Simulation summary

Within a calculation of effective masses (r²SCAN on HSE06's structure, without spin-orbit coupling), tetragonal Zn5BeSe4Br4 (P-42m, no. 111) (remark: or more) is found to have a hole effective mass in the heaviest direction of 50 m_0. Within r²SCAN+rVV10, tetragonal thallium tin bromide TlSn2Br5 (I4/mcm, no. 140) is found to have a hole effective mass in the heaviest direction of 1.67 m_0, a hole density-of-states effective mass of 5.44 m_0, an energy separation to the next band at the valence band maximum of 0.17 eV, a minimum VB1–VB2 splitting over states near the VBM of 0.03 eV and an abs(Ev↑ − Ev↓) of 0.00 eV. Within r²SCAN+rVV10, orthorhombic CdZnInOF5 (Cmm2, no. 35) (remark: or more) is found to have a hole effective mass in the heaviest direction of 50 m_0. Within r2SCAN, orthorhombic thallium tungsten oxide Tl2WO4 (Pnma, no. 62) is found to have a hole effective mass in the heaviest direction of 34.25 m_0, an energy separation to the next band at the valence band maximum of 0.00 eV, a minimum VB1–VB2 splitting over states near the VBM of 0.00 eV and an abs(Ev↑ − Ev↓) of 0.00 eV. Within r2SCAN, monoclinic Ca2InGa2GeSi2O12F (P21/m, no. 11) (remark: or more) is found to have a hole effective mass in the heaviest direction of 50 m_0. rhombohedral calcium magnesium tin phosphide Ca2Mg6SnP6 (R-3, no. 148) was studied in r2SCAN, where its hole effective mass in the heaviest direction equals 1.28 m_0, its energy separation to the next band at the valence band maximum equals 0.46 eV, its minimum VB1–VB2 splitting over states near the VBM equals 0.26 eV and its abs(Ev↑ − Ev↓) equals 0.00 eV. hexagonal strontium selenide SrSe2 (P63/mmc, no. 194) was studied in r2SCAN, where its hole effective mass in the heaviest direction equals 2.99 m_0, its energy separation to the next band at the valence band maximum equals 0.00 eV, its minimum VB1–VB2 splitting over states near the VBM equals 0.00 eV and its abs(Ev↑ − Ev↓) equals 0.00 eV. Within r²SCAN+rVV10, PbSn2S5 (Pnma) is found to have a hole effective mass in the heaviest direction of 9.90 m_0, a hole density-of-states effective mass of 1.12 m_0, an energy separation to the next band at the valence band maximum of 0.02 eV, a minimum VB1–VB2 splitting over states near the VBM of 0.00 eV and an abs(Ev↑ − Ev↓) of 0.00 eV. Within r2SCAN, tetragonal lead sulfide PbS (P4/ncc, no. 130) is found to have a hole effective mass in the heaviest direction of 2.21 m_0, an energy separation to the next band at the valence band maximum of 0.07 eV, a minimum VB1–VB2 splitting over states near the VBM of 0.00 eV and an abs(Ev↑ − Ev↓) of 0.00 eV. In the lab, PbS (Fm-3m) shows a hole mass of 0.1 m_e.